CeTiGe [I4/mmm] | HISS | near-Fermi-level density of states (DOS, window half-width ≈ 0.2 eV) 0.321 states/eV per atom | DOS spin polarization near E_F 56.47 % | highest spin moment of any atom 1.226 μ_B
TiTaAl2C4 [C2/m], (010) surface, 6.2 Å film | GGA-PBEsol | near-Fermi-level density of states (DOS, window half-width ≈ 0.2 eV) 0.194 states/eV per atom